First-principles data

Calculations on TcAl2 (P-1) with DFT-r2SCAN yield a magnetic moment of 0.00 μB/atom. With DFT-r2SCAN, we obtain for MnSrSb2 (P4/nmm, #129) a magnetic moment of 0.00 μB/atom.